{"formula": "genthelvite (Be3Zn4Si3O12S)", "xc": "DFT (r2SCAN)", "root-mean-square displacement of Zn along one axis at 0 K [angstrom]": 0.042, "root-mean-square displacement of Be along one axis at 0 K [angstrom]": 0.058, "root-mean-square displacement of Si along one axis at 0 K [angstrom]": 0.040, "root-mean-square displacement of O along one axis at 0 K [angstrom]": 0.054, "root-mean-square displacement of S along one axis at 0 K [angstrom]": 0.048}
{"formula": "Ca3MoN3", "sg": "Cmcm", "xc": "DFT (r2SCAN)", "root-mean-square displacement of Ca along one axis at 0 K [angstrom]": 0.048, "root-mean-square displacement of Mo along one axis at 0 K [angstrom]": 0.034, "root-mean-square displacement of N along one axis at 0 K [angstrom]": 0.060}
{"formula": "NbInBa2O6", "sg": "Fm-3m, no. 225", "xc": "DFT (r2SCAN)", "root-mean-square displacement of Ba along one axis at 0 K [angstrom]": 0.037, "root-mean-square displacement of In along one axis at 0 K [angstrom]": 0.030, "root-mean-square displacement of Nb along one axis at 0 K [angstrom]": 0.030, "root-mean-square displacement of O along one axis at 0 K [angstrom]": 0.062}
{"formula": "Er(OH)2Cl", "sg": "P21/m", "xc": "r2SCAN+rVV10", "root-mean-square displacement of Er along one axis at 0 K [angstrom]": 0.032, "root-mean-square displacement of O along one axis at 0 K [angstrom]": 0.056, "root-mean-square displacement of H along one axis at 0 K [angstrom]": 0.138, "root-mean-square displacement of Cl along one axis at 0 K [angstrom]": 0.056}